SrNiF₄, (010) thin film, ≈7-Å-thick layer with the outermost F substituted by Br, indices in the ordered crystal's lattice basis | HSE06 | calculated Eg: 4.11 eV